Simulation summary

We ran LAK ΔSCF on r²SCAN geometries on an O atom (of a hydroxyl; neighbours Ga at 1.90 Å (which has 4 O), Zn at 1.99 Å (4 O), Zn at 2.19 Å (4 O); H at 1.005 Å; 1.01 Å from the defect) at interstitial H (charge -1; as a hydroxyl; nearest metals Ga at 2.4 Å, Zn at 2.4 Å, Ga at 2.7 Å, Ga at 2.9 Å and Ga at 2.9 Å) in amorphous gallium zinc oxide with an atomic Ga:Zn ratio of 2:1 (remark: a learned potential made the glass; metals trap two of the electrons, and in HSE06 such forms are almost never as stable as charge +1; includes a lasting rearrangement of the glass; without the cell's charged background, about 0.2 eV higher per unit of positive charge) and found that its O 1s core-level binding energy shift relative to the O average in the defect-free film is 1.64 eV.
We ran HSE06 ΔSCF on r²SCAN geometries on an O atom (of a hydroxyl; neighbours Zn at 1.94 Å (which has 4 O), In at 2.06 Å (3 O); H at 1.015 Å; 1.01 Å from the defect) at interstitial H (charge -1; as a hydroxyl; nearest metals Zn at 2.2 Å, Zn at 2.3 Å, In at 2.5 Å, Zn at 2.7 Å and Zn at 2.9 Å) in a-In–Ga–Zn–O with cation ratio In:Ga:Zn = 1:1:4 (remark: a learned potential made the glass; metals trap two of the electrons, and in HSE06 such forms are almost never as stable as charge +1; includes a lasting rearrangement of the glass; without the cell's charged background, about 0.2 eV higher per unit of positive charge) and found that its O 1s core-level binding energy shift relative to the O average in the defect-free film is 0.52 eV.
When Mg substituting for Zn in zincite (ZnO) (charge 0, atom: O with 1 Mg at 1.95 Å and 3 Zn at 1.97 to 1.98 Å, 2.0 Å from the defect) is calculated with HSE06 ΔSCF on r²SCAN geometries (remark: such values missed their lab check), the O 1s core-level binding energy shift from the defect-free crystal is -0.07 eV.
We ran PBEsol ΔSCF on r²SCAN+rVV10 geometries on an O atom (bonded to H and C) of intact adsorbed tBuCOOH on adsorbate-free Cu (111) facet (coverage = 1.14/nm2) (remark: not checked against measurements) and found that its core-level O 1s binding-energy shift (relative to O bonded to H and C in gaseous tBuCOOH, after adding the adsorbate-free surface's work function) is -1.49 eV.
We ran LAK ΔSCF on r²SCAN geometries on an O atom (of a hydroxyl; neighbours Ga at 2.00 Å (which has 5 O), In at 2.28 Å (5 O); H at 0.982 Å; 0.98 Å from the defect) at interstitial H (charge +1; as a hydroxyl; nearest metals Ga at 2.4 Å, In at 2.6 Å, Ga at 2.8 Å, Ga at 2.9 Å and Zn at 3.0 Å) in amorphous form of InGaZnO4 (remark: a learned potential made the glass; includes a lasting rearrangement of the glass; without the cell's charged background, about 0.2 eV higher per unit of positive charge) and found that its O 1s core-level binding energy shift relative to the O average in the defect-free film is 1.07 eV.
We ran HSE06 ΔSCF on an O atom (bonded to 2 Si at 1.63 to 1.64 Å with an angle of 131°; 5.3 Å from the defect's centre; 1.6 Å into the amorphous SiO2 from the interface) at a regular Si-Si bond with added F (charge +1; 0.6 Å into the Si from the interface) in a stack of SiO2 on Si(001) (model 3) (remark: atoms' shifts narrowly missed their lab check; one small model of the interface; the passivant doesn't stay bonded at the defect; the named bond stays whole, and another breaks) and found that its O 1s core-level shift with respect to the mean binding energy in the interior of a-SiO2 without the defect is -0.43 eV.
We ran PBEsol ΔSCF on HSE06 geometries on an O atom (bonded to 2 Si at 1.62 to 1.63 Å with an angle of 147°; 3.2 Å from the defect's centre; 3.8 Å into the amorphous SiO2 from the interface at the Si face (0001) of 4H-SiC) at a Si dangling bond (backed by three O) (charge 0; spin moment 1 μB; 4.6 Å into the amorphous SiO2 from the interface at the Si face (0001) of 4H-SiC) in a stack of SiO2 on the polar faces of 4H-SiC (remark: atoms' shifts narrowly missed their lab check; one small model of the interface; the mean of any spin-split line) and found that its O 1s binding energy shift with respect to the same atom without the defect is -0.01 eV.
When an O atom (neighbours Ga at 1.84 Å (which has 4 O), Ga at 1.91 Å (3 O), Ga at 1.96 Å (5 O); 3.35 Å from the defect) at an O vacancy holding one H (charge -1; as H on metal; the missing O was bonded to 3 Ga; nearest metals Ga at 1.6 Å, Ga at 1.8 Å, Ga at 2.1 Å, Ga at 3.4 Å and Ga at 3.4 Å) in amorphous gallium zinc oxide with an atomic Ga:Zn ratio of 5:1 is calculated with LAK ΔSCF on r²SCAN geometries (remark: not checked against measurements; a learned potential made the glass; metals trap two of the electrons, and in HSE06 such forms are almost never as stable as charge +1; without the cell's charged background, about 0.2 eV higher per unit of positive charge), the O 1s core-level binding energy shift relative to the O average in the defect-free film is -0.22 eV.
When interstitial H in bixbyite In2O3 (#206) (charge +1, atom: O with 1 H at 0.99 Å, 4 In at 2.24 to 2.68 Å and 1 O at 2.60 Å, 1.0 Å from the defect) is calculated with r²SCAN ΔSCF (remark: such values missed their lab check; r2SCAN's shift here is over 25% off that measured for like bonds), the O 1s core-level binding energy shift from the defect-free crystal is 2.25 eV, the O 1s BE shift due to initial-state effects, relative to the perfect lattice is 1.57 eV and the ΔEB(O 1s) due to final-state effects (vs. the pristine host) is 0.68 eV.
When an O atom (of a hydroxyl; neighbours Zn at 2.03 Å (which has 4 O), In at 2.21 Å (5 O), In at 2.38 Å (7 O); H at 0.969 Å; 0.97 Å from the defect) at an O vacancy holding two H (charge +2; as one H on metal and a hydroxyl; the missing O was bonded to 3 In and 1 Zn; nearest metals Zn at 1.8 Å, In at 2.1 Å, In at 2.4 Å, In at 2.4 Å and Ga at 3.8 Å) in a-In–Ga–Zn–O with cation ratio In:Ga:Zn = 2:1:1 is calculated with LAK ΔSCF on r²SCAN geometries (remark: a learned potential made the glass; without the cell's charged background, about 0.2 eV higher per unit of positive charge), the O 1s core-level binding energy shift relative to the O average in the defect-free film is 1.99 eV.
When an O atom (bonded to 1 Si at 1.61 Å and 1 Hf at 1.98 Å with an angle of 124°; 3.6 Å from the defect's centre; 0.1 Å into the amorphous SiO2 from the interface) at an O vacancy (charge -2; 1.8 Å into the monoclinic HfO2 from the interface) in a stack of m-HfO2(001) on a-SiO2 is calculated with r²SCAN ΔSCF on HSE06 geometries (remark: atoms' shifts narrowly missed their lab check; one small model of the interface; includes this model's interface dipole), the O 1s CLS vs. the average BE in the defect-free m-HfO2 interior is -0.38 eV.
When an O atom (bonded to 2 Ge at 1.74 Å with an angle of 118°; 4.6 Å into the amorphous GeO2 from the interface) in a stack of GeO2/Ge(001) (model 2) is calculated with r²SCAN ΔSCF on HSE06 geometries (remark: atoms' shifts narrowly missed their lab check; one small model of the interface), the ΔBE(O 1s) vs. the amorphous GeO2 interior mean is -0.02 eV.
We ran PBEsol ΔSCF on r²SCAN+rVV10 geometries on an O atom (bonded to C; one of 4 alike) of intact adsorbed Mo(CO)6 on clean NiAl(110) (coverage = 1.08/nm2) (remark: not checked against measurements; at best metastable, as a reacted form is lower) and found that its core-level shift (CLS) of O 1s, after addition of the surface's pre-adsorption work function, with respect to O bound to C in the free hexacarbonylmolybdenum(0) molecule is -2.24 eV.
We ran r²SCAN ΔSCF on an O atom (of a hydroxyl; neighbours Ga at 1.92 Å (which has 4 O), Zn at 2.08 Å (4 O), Zn at 2.22 Å (5 O); H at 0.970 Å; 0.97 Å from the defect) at interstitial H (charge +1; as a hydroxyl; nearest metals Ga at 2.4 Å, Zn at 2.5 Å, Zn at 2.6 Å, Ga at 2.8 Å and Zn at 3.1 Å) in amorphous Ga-Zn oxide (Ga:Zn = 1:2) (remark: a learned potential made the glass; without the cell's charged background, about 0.2 eV higher per unit of positive charge) and found that its O 1s core-level binding energy shift relative to the O average in the defect-free film is 2.35 eV.
We ran LAK ΔSCF on r²SCAN geometries on an O atom (neighbours In at 2.04 Å (which has 5 O), In at 2.08 Å (5 O), In at 2.11 Å (5 O); 2.85 Å from the defect) at an O vacancy holding one H (charge -1; as H on metal; the missing O was bonded to 2 In and 1 Zn; nearest metals In at 1.6 Å, In at 2.1 Å, In at 2.2 Å, Zn at 2.6 Å and Zn at 3.1 Å) in amorphous In-Ga-Zn oxide (In:Ga:Zn = 3:1:1) (remark: not checked against measurements; a learned potential made the glass; it may ionize in a larger cell; metals trap two of the electrons, and in HSE06 such forms are almost never as stable as charge +1; without the cell's charged background, about 0.2 eV higher per unit of positive charge) and found that its O 1s core-level binding energy shift relative to the O average in the defect-free film is -0.24 eV.
We ran HSE06 ΔSCF on r²SCAN geometries on an O atom (of a hydroxyl; neighbours Zn at 1.97 Å (which has 3 O), In at 2.15 Å (6 O), In at 2.35 Å (5 O); H at 1.024 Å; 1.02 Å from the defect) at an O vacancy holding two H (charge +2; as one H on metal and a hydroxyl; the missing O was bonded to 1 In, 1 Ga and 2 Zn; nearest metals Zn at 1.7 Å, Ga at 2.0 Å, Zn at 2.1 Å, In at 3.0 Å and Ga at 3.4 Å) in a-In–Ga–Zn–O with cation ratio In:Ga:Zn = 3:1:2 (remark: a learned potential made the glass; includes a lasting rearrangement of the glass; without the cell's charged background, about 0.2 eV higher per unit of positive charge) and found that its O 1s core-level binding energy shift relative to the O average in the defect-free film is 1.20 eV.